Calculated properties

According to HSE06@PBE, ordered Sn0.25Si0.75C in P3m1 (ε_biax = +1.5% in the (0001) plane) has a computed band-gap energy of 2.12 eV.
At the PW91 level, MgAgZn2 in Fm-3m shows a computed band-gap energy of 0.00 eV.